[RPBE//r²SCAN+rVV10] otherwise H-covered cubic SiC(001)-2×1 (3C polytype), reaction SiHCl(g) → SiHCl* (addition to dangling bonds; the Si atom bridges the two sites) at the two atoms of one dimer (bare Si and bare Si), lateral cell area of 1.52 nm² (remark: not checked against measurements): energy of reaction from isolated reactants to product, at the best site identified = -2.52 eV
[r²SCAN molecular dynamics] clean Si(100) (p(2×2), buckled dimers), one impact of a neutral 25 eV Ar atom, at 55° polar incidence onto a 0 K slab, trajectory passing 0.80 Å from Si at the top and 1.31 Å from Si 1.4 Å lower, depths measured from the host's highest atom, positive downward, negative above (remark: one trajectory, not a mean): kinetic energy of the projectile at t = 43.6 fs = 10.14 eV, kinetic energy of the projectile at t = 72.8 fs = 9.08 eV, kinetic energy of the projectile at t = 102.1 fs = 9.47 eV, kinetic energy of the projectile at t = 131 fs = 9.25 eV, kinetic energy of the projectile at t = 160.1 fs = 9.41 eV
[r²SCAN-D4/SMD//B3LYP-D4] the aqueous cleavage of the Si-H bond of Si(OH)-H on an edge of a ten-atom cage cut from silicon and capped with H, as on a (100) face (a cluster model of silicon) by OH⁻ with N(CH3)4⁺, 3 further explicit waters, etchant at 1 mol/L, its parts already together, associative path (remark: this method missed its lab check): relative Gibbs energy of the pre-reactive complex (25 °C, separated reactants as zero) = -25.5 kJ/mol, activation free energy from the separated reactants to the first transition state (Si–O bond formation) at 25 °C = 25.0 kJ/mol, G(adduct intermediate) − G(separated reactants) at 25 °C = -0.3 kJ/mol, free energy of the second transition state (Si–H bond breaking and hydrogen transfer) with respect to the isolated reactants at 25 °C = 32.1 kJ/mol, relative free energy of the product complex (PC) at 25 °C, with the sum of the isolated reactants set to zero = -100.2 kJ/mol
[ωB97X-D3(BJ)] transition state of the gas-phase ligand exchange Ru(C2H5)Cp(CO)2 + TiCl4 → RuCpCl(CO)2 + Ti(C2H5)Cl3, along the singlet reaction coordinate: interatomic distance R(Ru-C) of the cleaving bond = 2.99 Å, breaking-bond Ru-C MBO = 0.16, interatomic distance R(Ti-Cl) of the cleaving bond = 2.42 Å, breaking-bond Ti-Cl MBO = 0.69, r(Ru–Cl) for the bond being formed = 3.04 Å, Ru–Cl Mayer bond order (forming bond) = 0.25
[HSE06 (relaxed in HSE06) + transition-state theory with r²SCAN prefactors] H interstitial in amorphous In-Ga-Zn-O (In:Ga:Zn = 3:1:1), structure 5, 168 atoms per cell (remark: a learned potential made the glass; the activation energy is too high, to judge by measurements): log10 of the diffusion prefactor in cm²/s (charge +1, 100 to 400 °C) = -1.1
[ωB97M-V/SMD//B3LYP-D4] Si-Si bond cleavage in SiH(SiH₃)₂-SiH₃ (a cluster model of silicon) by HF₂⁻ in aqueous solution, with 2 extra explicit water molecules and 1 M etchant, via an associative route (remark: this method missed its lab check): product complex (PC) electronic energy relative to infinitely separated reactants = -100.4 kJ/mol
[optB88-vdW//rev-vdW-DF2] reaction Ru(cymene)(chd)* → Ru(chd)* + cymene* on Ru(0001) precovered with 5.0 H per nm², 1.59 nm² cell, chd: 1,3-cyclohexadiene, cymene: p-cymene (remark: the same calculation in rev-vdW-DF2 missed its lab check on clean surfaces' barriers; the search may have missed a lower arrangement of the layer; DFT didn't follow the whole path): ETS − EIS, with the adsorbed reactant as initial state = 1.00 eV
[a mean-field microkinetic model on rev-vdW-DF2 (worse than guessing on published processes)] Ir(MeCp)(COD)/HCOOH process for thermal ALD of Ir on Ir(211), doses: 10 Pa for 2 s then 100 Pa for 10 s, with 5 s purges, cod: 1,5-cyclooctadiene (remark: this model missed its lab check; every site acts as a step edge in the model; the precursor already loosens a ligand as it lands; the model has no sink for the precursor's carbon, so any that stays limits growth; self-limited growth, with solid C favoured; the cycles swing, perhaps falsely, and their mean is taken): net GPC (Ir, 400 °C) = 0.33 atoms/nm²
[DFT-PBEsol] ZrO₂ (polar orthorhombic, No. 29) doped with Si and Ce on 3.12% and 3.12% of the cation sites respectively, no applied stress, one quasirandom Zr₃₀SiCeO₆₄ supercell, single-domain homogeneous reversal by way of the T phase (P4_2/nmc) (remark: not checked against measurements; probably an upper bound): ferroelectric switching barrier = 12.0 meV per formula unit
[r²SCAN-D4/SMD//B3LYP-D4 with no outer waters] [Ti(PO₄)(OH)₃(H₂O)]²⁻(aq) + H₃PO₄(aq) ⇌ [Ti(HPO₄)₂(OH)₂(H₂O)]²⁻(aq) + H₂O, ligand, in any protonation state: phosphate (remark: not checked against measurements, and ωB97M-V/SMD's mean absolute error on binding constants is 9.3 log units): log_10 K (25 °C) = 13.6
[DD-PBE0 on HSE06 geometries] wurtzite aluminum nitride [P6₃mc, No. 186], Sc_{Al}–Zr_{Al} pair, charge 0, spin 1/2, about C1 symmetry, nucleus: Al with 4 N at 1.84 to 1.91 Å, 5.35 Å from the atom with the most spin: ²⁷Al CQ = 3.07 MHz, integrated spin magnetization in the atom's Voronoi volume = 0.005 electrons
[optB88-vdW on rev-vdW-DF2 geometries] bare CoSi2(111), ending in a Si-Co-Si trilayer, ordered monolayer of the carboxylic acid C7H6O2 (R-COOH → RCOO* + ½ H2, R = phenyl), molecular coverage 3.28 nm⁻², 2 per periodic cell (remark: not checked against measurements; noisy by about 0.05 eV): bare-surface work function Φ0 = 5.31 eV
[HSE06 ΔSCF on r²SCAN geometries] amorphous 1:4:1 indium-gallium-zinc oxide, Ga atom (neighbours O at 1.87, 1.88, 1.91, 1.94 and 2.30 Å; nearest metal Zn at 2.98 Å; 2.84 Å from the defect) at interstitial H (charge +1; as a hydroxyl; nearest metals Ga at 2.3 Å, In at 2.5 Å, In at 2.5 Å, Ga at 2.6 Å and Ga at 2.8 Å) (remark: not checked against measurements; a learned potential made the glass; without the cell's charged background, about 0.2 eV higher per unit of positive charge): ΔEB(Ga 2p) with respect to the pristine-film Ga average = 0.49 eV
[DFT-r2SCAN] amorphous Ga-Zn oxide (Ga:Zn = 2:1), Ga atom (bonded to 4 O; 3.39 Å from the defect) at an O vacancy (charge +2; the missing O was bonded to 2 Ga and 1 Zn; nearest metals Ga at 2.0 Å, Ga at 2.3 Å, Zn at 2.5 Å, Ga at 3.1 Å and Ga at 3.4 Å) (remark: such values missed their lab check; a learned potential made the glass; includes a lasting rearrangement of the glass): ⁷¹Ga quadrupole coupling C_Q (eQV_zz/h) = -16.9 MHz, quadrupolar asymmetry parameter ηQ = 0.54
[rev-vdW-DF2] splitting of surface-bound IrCl(CO)₃ into surface-bound Ir(CO)₃ and Cl on the Al/Ir-terminated (110) face of IrAl already carrying 15.6 adsorbed iridium atoms per square nanometer, lateral cell area: 1.02 nm²: length of the breaking Ir-Cl bond in the transition state = 3.06 Å, rigid-slab imaginary frequency at the first-order saddle point, given as a positive number = 94 1/cm, q_Bader(ads) at the TS = -0.53 e, E_ZPE(TS) − E_ZPE(IS) = -0.01 eV
[LAK on r²SCAN geometries] amorphous In-Zn oxide (In:Zn = 2:1), Zn atom (neighbours O at 1.99, 2.00 and 2.02 Å; H at 1.67 Å; nearest metal Zn at 3.02 Å; 1.67 Å from the defect) at interstitial H (charge -1; as H on metal; nearest metals Zn at 1.7 Å, In at 2.0 Å, Zn at 2.5 Å, In at 3.1 Å and In at 3.3 Å) (remark: such values missed their lab check; a learned potential made the glass; usually not the lowest form at this charge; includes a lasting rearrangement of the glass): QCC C_Q for Zn-67 = -15.9 MHz, quadrupolar asymmetry parameter ηQ = 0.82
[PBEsol on HSE06 geometries] monoclinic ZrO2 [P21/c], Pt on Zr's site, charge +1, spin 1/2, about C1 symmetry: net unpaired spin on all oxygen atoms combined = 0.67 electrons, net unpaired spin on all platinum atoms combined = 0.33 electrons, net unpaired spin on all zirconium atoms combined = 0.00 electrons
[rev-vdW-DF2] reaction Hf(CH3)2Cp2* → Hf(CH3)2(Cp)* + (Cp)* on Hf/N-terminated HfN(100) (remark: this method missed its lab check; the saddle is mainly another motion than the bond's breaking): energy of the activated complex relative to the reactant in the gas phase = -0.08 eV
[r²SCAN+rVV10//rev-vdW-DF2] Al(CH₃)₂–Cl bond-breaking step Al(CH₃)₂Cl* → Al(CH₃)₂* + Cl* on Al-terminated Al₃Ti(110) with 3.6 N(CH₃)₂ nm⁻² preadsorbed, lateral cell area: 1.4 nm² (remark: the same calculation in rev-vdW-DF2 missed its lab check on clean surfaces' barriers; the layer rearranges into a higher form than its reference, and a lower one may exist; any barrier to entering the layer is left out): energy of the activated complex relative to the reactant in the gas phase = -0.20 eV
[LC-ωPBE-D3(BJ)/SMD//B3LYP-D4 with no outer waters] aqueous conversion of [Ru(C2H8N2)3]³⁺ (octahedral, doublet, ligand bound by 6 amine N) to [Ru(C2H8N2)2(C2H9N2)(OH)]³⁺ (octahedral, doublet, ligand bound by 5 amine N, protonated at amine N), balanced by liquid water; ligand, in any protonation state: ethylenediamine (remark: not checked against measurements): standard free energy change ΔG° at 25 °C = 36.2 kJ/mol
[DD-PBE0] interstitial oxygen in amorphous indium zinc oxide (In:Zn = 5:1), at a site where it rests at charge 0 as a peroxide ion, with O bonded to In at 2.31 Å, In at 2.36 Å, In at 2.42 Å, and O bonded to Zn at 2.06 Å, In at 2.20 Å, In at 2.39 Å (remark: a learned potential made the glass; not checked against measurements, and a related check on crystals missed; a single hole may be bound too weakly; one site in one model; a lower form of another sort isn't counted): effective correlation energy U = -1.13 eV
[r²SCAN ΔSCF] amorphous HfO2 between W(110) electrodes with 6.2 more O per nm², O atom (bonded to 3 W at 2.06 to 2.35 Å and 1 Hf at 2.06 Å; 2.6 Å from the defect's centre; 1.4 Å outside the electrode's outer plane) at interstitial O (1.3 Å outside the electrode's outer plane) in a stack (remark: atoms' shifts narrowly missed their lab check; one small model of the interface; the stack has a lower, rebuilt form; includes a wider rearrangement of the stack; the oxide's binding energies are probably too high): Fermi-level-referenced O 1s binding energy (calibrated with one measured line) = 531.27 eV
[DFT-HSE06] beta-gallium oxide, C_{O}–C_{O} pair, charge +1, spin 1/2, on the O site with 3 Ga at a mean 1.91 Å and the O site with 3 Ga at a mean 1.91 Å, about Ci symmetry, nucleus: Ga with 3 O at 1.81 to 1.87 Å and 1 C at 1.97 Å, 1.97 Å from the atom with the most spin, mean of 2 alike: ⁶⁹Ga quadrupole coupling constant = -18.7 MHz, electric field gradient asymmetry parameter = 0.60, integrated spin magnetization in the atom's Voronoi volume = 0.086 electrons, l = 0 projected spin population in the atom's PAW sphere = 0.036 electrons, p contribution to the site's PAW-sphere spin magnetisation = 0.055 electrons, integrated d spin density inside the atomic PAW sphere = 0.007 electrons
[PBEsol ΔSCF on r²SCAN+rVV10 geometries] bare rutile TiO2(110), C atom (in C6H18HfN3; bonded to 3 H and N; one of 6 alike) of the adsorbed product of the step Hf(NMe2)4 → Hf(NMe2)3* + NMe2*, coverage 0.87 per nm² (remark: not checked against measurements; the product may have lower forms): core-level C 1s binding-energy shift relative to C bonded to 3 H and N in gaseous Hf(NMe2)4, a mean over 8 such atoms = -0.09 eV
[DFT-r2SCAN] layered hexagonal (held flat) AlN with Mg on 25% of the cation sites and Hf on 25% of the cation sites, with the dopants confined to every second basal plane, stress-free, Al24Mg12Hf12N48 cell (remark: not checked against measurements): ΔE relative to wurtzite = 58.8 meV per formula unit
[PBEsol on r²SCAN geometries] orthorhombic dimolybdenum carbide [Pbcn, No. 60], solute Cd atoms, rich limits from the elemental reference phases or the onset of spontaneous vacancy formation, neglecting secondary compound phases (remark: the same calculation in r2SCAN missed its lab check): equilibrium activation energy Q for diffusion via Mo vacancies in the Mo-rich limit, measured from its lowest-energy site = 5.51 eV, activation energy for Mo-vacancy-mediated diffusion at equilibrium under C-rich conditions, referenced to the most stable site = 5.21 eV
[LAK on r²SCAN geometries] indium zinc oxide (amorphous, 1 In per 2 Zn), O atom (bonded to 2 In and 1 Zn; 2.85 Å from the defect) at an O vacancy (charge 0; the missing O was bonded to 3 In and 2 Zn; nearest metals Zn at 1.6 Å, In at 1.9 Å, In at 2.4 Å, Zn at 2.4 Å and In at 2.7 Å) (remark: such values missed their lab check; a learned potential made the glass; includes a lasting rearrangement of the glass): ¹⁷O NMR quadrupolar coupling parameter C_Q = -3.10 MHz
[DFT-PBEsol] Co [Fm-3m], (501) surface, unreconstructed, vicinal to (100) (remark: not checked against measurements): surface formation energy = 3.1 J/m2; vs experiment: Co (Fm-3m): mean surface energy 1.95 J/m² (solid-vapour, near melting point)
[DFT-r2SCAN] gallium zinc oxide (amorphous, 1 Ga per 2 Zn), Ga atom (bonded to 4 O and 1 H; to 4 O without the defect; 1.79 Å from the defect) at interstitial H (charge -1; as H on metal; nearest metals Zn at 1.7 Å, Ga at 1.8 Å, Ga at 2.7 Å, Zn at 2.8 Å and Zn at 3.0 Å) (remark: not checked against measurements; a learned potential made the glass; usually not the lowest form at this charge; includes a lasting rearrangement of the glass; without the cell's charged background, about 0.2 eV higher per unit of positive charge; with the core hole its sign may differ): initial-state chemical shift of the Ga 1s binding energy from its mean in the defect-free film = 0.25 eV, ΔEB(Ga 1s, initial state) with respect to the same site in the defect-free cell = 0.16 eV
[rev-vdW-DF2] Si/Ti-terminated C54-TiSi₂(131) with one Si atom 2.8 Å below the surface replaced by Sc, shortest axis a, longest axis c: Sc height above the topmost atoms of the clean surface = -2.80 Å, Sc off-centering distance = 0.05 Å, Sc–Si NN distance = 2.65 Å, Sc–Ti NN distance = 2.71 Å, QTAIM charge of Sc = 1.16 e, largest host-lattice atomic displacement u_max = 0.25 Å
[HISS + one-dimensional multiphonon theory with HSE06 coupling] m-hafnium oxide, Ti_{Hf}–Nᵢ pair, μ_tot(q = +3) = 0 μB, μ_tot(q = +2) = 1 μB, q = +2 in a metastable atomic configuration (remark: it has rearranged away from the named sites; other routes probably dominate; depends on where the coupling is taken; such values missed their lab check badly, and real capture can be far faster): direct MPE electron capture cross section at 300 K (initial charge +3) = 1.4e-22 cm²
[r²SCAN+rVV10 on rev-vdW-DF2 geometries] unmodified GaN (101̄0) surface, ordered monolayer of the amine C12H27N (R-NH2 → RNH2*, R = dodecyl) (remark: not checked against measurements; a small difference, which magnifies errors; at one density or more, protons moved, so the layer isn't quite the equation's product): ΔE_rxn per additional molecule for a coverage change from 2.43 to 3.04 nm⁻² (exothermic if negative) = -4.1 eV, ΔE_rxn per additional molecule for a coverage change from 3.04 to 4.06 nm⁻² (exothermic if negative) = -2.4 eV